compound & space group & method & result \\
\hline
Mg4La2NdAg4 & Immm & PET-OMat-S (machine-learned potential) & G$_{VRH}$ 11.97 GPa; modulus of elasticity (Hill average) 33.17 GPa; highest zone-center phonon frequency of the computed cell 252.8 1/cm; Hill-averaged Poisson ratio 0.385; v$_L$ (polycrystal) 3.342 km s⁻¹; polycrystalline transverse sound velocity 1.444 km s⁻¹ \\
Zn$_3$PbS$_4$ & Pm$\bar{3}$m & SevenNet-l3i5 (machine-learned potential) & G$_{VRH}$ 30.93 GPa; modulus of elasticity (Hill average) 81.54 GPa; highest zone-center phonon frequency of the computed cell 267.9 1/cm; Hill-averaged Poisson ratio 0.318; v$_L$ (polycrystal) 4.537 km s⁻¹; polycrystalline transverse sound velocity 2.343 km s⁻¹ \\
TiTa$_2$Nb$_2$ & C2/m & PET-OMat-S (machine-learned potential) & G$_{VRH}$ 30.59 GPa; modulus of elasticity (Hill average) 86.28 GPa; Hill-averaged Poisson ratio 0.410; v$_L$ (polycrystal) 4.283 km s⁻¹; polycrystalline transverse sound velocity 1.672 km s⁻¹; Debye temperature Θ$_D$ from the average sound velocity 215.0 K \\
K$_3$Ag$_3$As$_2$ & R$\bar{3}$m & SevenNet-0+D3(BJ) (machine-learned potential) & G$_{VRH}$ 10.87 GPa; modulus of elasticity (Hill average) 28.32 GPa; elastic stiffness coefficient c$_{11}$ 43.14 GPa; elastic stiffness coefficient c$_{12}$ 15.47 GPa; elastic stiffness coefficient c$_{13}$ 14.66 GPa; elastic stiffness coefficient c$_{33}$ 39.97 GPa \\
Sr$_2$Bi$_2$O$_2$Te$_3$ & C2/m & DFT-PBEsol & G$_{VRH}$ 18.81 GPa; modulus of elasticity (Hill average) 47.93 GPa; Hill-averaged Poisson ratio 0.274; v$_L$ (polycrystal) 2.986 km s⁻¹; polycrystalline transverse sound velocity 1.665 km s⁻¹ \\
Ag$_2$HgO$_4$ & I4$_1$/a & MACE-MPA-0 (machine-learned potential) & G$_{VRH}$ 27.03 GPa; modulus of elasticity (Hill average) 72.85 GPa; elastic stiffness coefficient c$_{11}$ 136.6 GPa; elastic stiffness coefficient c$_{12}$ 63.90 GPa; elastic stiffness coefficient c$_{13}$ 59.82 GPa; elastic stiffness coefficient c$_{33}$ 92.36 GPa \\
Sr$_6$GeO$_8$ & Fm$\bar{3}$m & DFT-PBEsol & G$_{VRH}$ 57.39 GPa; modulus of elasticity (Hill average) 143.6 GPa; elastic stiffness coefficient c$_{11}$ 182.7 GPa; elastic stiffness coefficient c$_{12}$ 52.98 GPa \\
Sr$_3$Ca$_3$V$_4$O$_{14}$ & Cmmm & PET-OMAD-S (machine-learned potential) & G$_{VRH}$ 89.77 GPa; modulus of elasticity (Hill average) 228.0 GPa; highest zone-center phonon frequency of the computed cell 780.2 1/cm; Hill-averaged Poisson ratio 0.270; v$_L$ (polycrystal) 7.685 km s⁻¹; polycrystalline transverse sound velocity 4.313 km s⁻¹ \\
SnGeTe$_3$S & P1 & PET-MAD-S 1.6+D3(BJ) (machine-learned potential) & G$_{VRH}$ 12.58 GPa; modulus of elasticity (Hill average) 31.04 GPa; highest zone-center phonon frequency of the computed cell 354.1 1/cm; Hill-averaged Poisson ratio 0.234; v$_L$ (polycrystal) 2.650 km s⁻¹; polycrystalline transverse sound velocity 1.562 km s⁻¹ \\
Nb12Ga6B5C & P-31m & SevenNet-l3i5 (machine-learned potential) & G$_{VRH}$ 60.17 GPa; modulus of elasticity (Hill average) 161.8 GPa; highest zone-center phonon frequency of the computed cell 607.2 1/cm; formation energy referenced to the P63/mmc phases of Nb$_2$GaC and Nb$_2$GaB -3.100 meV atom⁻¹; Hill-averaged Poisson ratio 0.344; v$_L$ (polycrystal) 5.916 km s⁻¹ \\
Co$_5$Pt$_6$Ni & Immm & MACE-MPA-0 (machine-learned potential) & G$_{VRH}$ 105.5 GPa; modulus of elasticity (Hill average) 275.2 GPa; Hill-averaged Poisson ratio 0.303; v$_L$ (polycrystal) 4.899 km s⁻¹; polycrystalline transverse sound velocity 2.602 km s⁻¹; Debye temperature Θ$_D$ from the average sound velocity 363.3 K \\
Ag$_5$Al$_6$ & C2/m & EAM (force field) & G$_{VRH}$ 29.43 GPa; modulus of elasticity (Hill average) 80.35 GPa; Hill-averaged Poisson ratio 0.365; v$_L$ (polycrystal) 4.675 km s⁻¹; polycrystalline transverse sound velocity 2.155 km s⁻¹; Debye temperature Θ$_D$ from the average sound velocity 282.7 K \\
Fr$_2$MgS$_2$ & Ibam & PET-MAD-S 1.6 (machine-learned potential) & G$_{VRH}$ 7.01 GPa; modulus of elasticity (Hill average) 19.11 GPa; Hill-averaged Poisson ratio 0.364; v$_L$ (polycrystal) 2.528 km s⁻¹; polycrystalline transverse sound velocity 1.169 km s⁻¹; Debye temperature Θ$_D$ from the average sound velocity 120.3 K \\
IrRhAl$_4$ & C2/m & MACE-MPA-0 (machine-learned potential) & G$_{VRH}$ 82.41 GPa; modulus of elasticity (Hill average) 213.8 GPa; Hill-averaged Poisson ratio 0.297; v$_L$ (polycrystal) 6.029 km s⁻¹; polycrystalline transverse sound velocity 3.240 km s⁻¹; Debye temperature Θ$_D$ from the average sound velocity 444.7 K \\
Cd6MgMnS4Se4 & P2/m & PET-OMat-S (machine-learned potential) & G$_{VRH}$ 32.07 GPa; modulus of elasticity (Hill average) 82.52 GPa; highest zone-center phonon frequency of the computed cell 243.7 1/cm; formation energy referenced to the R$\bar{3}$m phases of Cd$_3$MnS$_2$Se$_2$ and Cd$_3$MgS$_2$Se$_2$ -1.699 meV atom⁻¹; Hill-averaged Poisson ratio 0.287; v$_L$ (polycrystal) 4.300 km s⁻¹ \\
Li$_2$SeO$_4$ & P4$_1$22 & MACE-MPA-0+D3(BJ) (machine-learned potential) & G$_{VRH}$ 44.32 GPa; modulus of elasticity (Hill average) 113.6 GPa; elastic stiffness coefficient c$_{11}$ 153.2 GPa; elastic stiffness coefficient c$_{12}$ 35.43 GPa; elastic stiffness coefficient c$_{13}$ 69.81 GPa; elastic stiffness coefficient c$_{33}$ 123.4 GPa \\
BeZnSe$_2$ & Pmc2$_1$ & PET-MAD-S 1.6+D3(BJ) (machine-learned potential) & G$_{VRH}$ 40.01 GPa; modulus of elasticity (Hill average) 101.0 GPa; Hill-averaged Poisson ratio 0.262; v$_L$ (polycrystal) 5.006 km s⁻¹; polycrystalline transverse sound velocity 2.844 km s⁻¹; Debye temperature Θ$_D$ from the average sound velocity 349.7 K \\
NbMo$_3$Cu$_2$Al$_6$ & P3m1 & PET-OMat-S (machine-learned potential) & G$_{VRH}$ 89.15 GPa; modulus of elasticity (Hill average) 223.4 GPa; highest zone-center phonon frequency of the computed cell 550.4 1/cm; formation energy referenced to the P63/mmc phases of Nb$_2$CuAl$_3$ and Mo$_2$CuAl$_3$ 1.514 meV atom⁻¹; Hill-averaged Poisson ratio 0.253; v$_L$ (polycrystal) 6.503 km s⁻¹ \\
Ag$_4$Cu$_3$Ni$_2$ & C2/m & PET-OMat-S (machine-learned potential) & G$_{VRH}$ 28.94 GPa; modulus of elasticity (Hill average) 80.28 GPa; highest zone-center phonon frequency of the computed cell 246.4 1/cm; formation energy referenced to the C2/m phases of Ag$_4$Cu$_5$ and Ag$_4$Ni$_5$ 8.262 meV atom⁻¹; Hill-averaged Poisson ratio 0.387; v$_L$ (polycrystal) 4.040 km s⁻¹ \\
Ba2Lu2CuAgS6 & Amm2 & PET-MAD-S 1.6+D3(BJ) (machine-learned potential) & G$_{VRH}$ 34.21 GPa; modulus of elasticity (Hill average) 86.58 GPa; highest zone-center phonon frequency of the computed cell 320.3 1/cm; Hill-averaged Poisson ratio 0.265; v$_L$ (polycrystal) 4.201 km s⁻¹; polycrystalline transverse sound velocity 2.374 km s⁻¹ \\
AlIn$_3$AsSb$_3$ & Cm & MACE-MPA-0 (machine-learned potential) & G$_{VRH}$ 19.24 GPa; modulus of elasticity (Hill average) 50.55 GPa; highest zone-center phonon frequency of the computed cell 311.5 1/cm; formation energy referenced to the I$\bar{4}$2m phases of In$_4$AsSb$_3$ and Al$_4$AsSb$_3$ -2.019 meV atom⁻¹; Hill-averaged Poisson ratio 0.314; Vickers hardness H$_V$ from an empirical formula 2.906 GPa \\
Mg$_2$Zn$_2$S$_3$Te & Cm & PET-MAD-S 1.6 (machine-learned potential) & G$_{VRH}$ 24.10 GPa; modulus of elasticity (Hill average) 63.36 GPa; Hill-averaged Poisson ratio 0.315; v$_L$ (polycrystal) 4.978 km s⁻¹; polycrystalline transverse sound velocity 2.588 km s⁻¹; Debye temperature Θ$_D$ from the average sound velocity 302.1 K \\
CaScAu$_4$ & P4/mmm & SevenNet-l3i5 (machine-learned potential) & G$_{VRH}$ 24.96 GPa; modulus of elasticity (Hill average) 67.86 GPa; elastic stiffness coefficient c$_{11}$ 99.90 GPa; elastic stiffness coefficient c$_{12}$ 74.99 GPa; elastic stiffness coefficient c$_{13}$ 66.07 GPa; elastic stiffness coefficient c$_{33}$ 110.5 GPa \\
SrGa$_2$Si$_2$ & P$\bar{3}$m1 & PET-OMat-S (machine-learned potential) & G$_{VRH}$ 13.80 GPa; modulus of elasticity (Hill average) 37.82 GPa; elastic stiffness coefficient c$_{11}$ 83.16 GPa; elastic stiffness coefficient c$_{12}$ 23.40 GPa; elastic stiffness coefficient c$_{13}$ 38.96 GPa; elastic stiffness coefficient c$_{33}$ 67.82 GPa \\
Sc$_8$SnBi$_3$ & I4mm & MACE-MPA-0 (machine-learned potential) & G$_{VRH}$ 29.86 GPa; modulus of elasticity (Hill average) 75.97 GPa; highest zone-center phonon frequency of the computed cell 200.6 1/cm; formation energy referenced to the P4/nmm phases of Sc$_2$Sn and Sc$_2$Bi -0.660 meV atom⁻¹; Hill-averaged Poisson ratio 0.272; v$_L$ (polycrystal) 3.909 km s⁻¹ \\
Ni$_6$In$_2$N & Fm$\bar{3}$m & SevenNet-0 (machine-learned potential) & G$_{VRH}$ 42.17 GPa; modulus of elasticity (Hill average) 117.7 GPa; elastic stiffness coefficient c$_{11}$ 235.2 GPa; elastic stiffness coefficient c$_{12}$ 164.4 GPa; elastic stiffness coefficient c$_{44}$ 47.41 GPa; Hill-averaged Poisson ratio 0.396 \\
BaAgSi & Immm & PET-OMat-S (machine-learned potential) & G$_{VRH}$ 19.03 GPa; modulus of elasticity (Hill average) 49.38 GPa; Hill-averaged Poisson ratio 0.297; v$_L$ (polycrystal) 3.517 km s⁻¹; polycrystalline transverse sound velocity 1.889 km s⁻¹; Debye temperature Θ$_D$ from the average sound velocity 205.9 K \\
FrNa2Li2CuP2 & C2/m & PET-MAD-S 1.6 (machine-learned potential) & G$_{VRH}$ 9.94 GPa; modulus of elasticity (Hill average) 25.88 GPa; highest zone-center phonon frequency of the computed cell 566.3 1/cm; Hill-averaged Poisson ratio 0.302; v$_L$ (polycrystal) 3.273 km s⁻¹; polycrystalline transverse sound velocity 1.743 km s⁻¹ \\
Ti$_4$Ta$_3$NbC$_8$ & C2/m & PET-OMat-S (machine-learned potential) & G$_{VRH}$ 179.2 GPa; modulus of elasticity (Hill average) 440.8 GPa; Hill-averaged Poisson ratio 0.230 \\
Ni$_3$PtCu$_{12}$ & Im$\bar{3}$m & EAM (force field) & G$_{VRH}$ 63.48 GPa; modulus of elasticity (Hill average) 164.4 GPa; highest zone-center phonon frequency of the computed cell 290.3 1/cm; formation energy referenced to the Pm$\bar{3}$m phases of PtCu$_3$ and NiCu$_3$ 4.710 meV atom⁻¹; Hill-averaged Poisson ratio 0.295; v$_L$ (polycrystal) 4.632 km s⁻¹ \\
CsYLuBr$_7$ & Amm2 & PET-OMat-S (machine-learned potential) & G$_{VRH}$ 12.91 GPa; modulus of elasticity (Hill average) 33.24 GPa; highest zone-center phonon frequency of the computed cell 174.1 1/cm; formation energy referenced to the Cmmm phases of CsY$_2$Br$_7$ and CsLu$_2$Br$_7$ 0.921 meV atom⁻¹; Hill-averaged Poisson ratio 0.288; v$_L$ (polycrystal) 3.147 km s⁻¹ \\
Lu$_2$C$_3$N$_6$ & R32 & DFT-HSE06 & G$_{VRH}$ 28.65 GPa; modulus of elasticity (Hill average) 77.85 GPa; elastic stiffness coefficient c$_{11}$ 97.25 GPa; elastic stiffness coefficient c$_{12}$ 62.61 GPa; elastic stiffness coefficient c$_{13}$ 81.39 GPa; elastic stiffness coefficient c$_{33}$ 289.8 GPa \\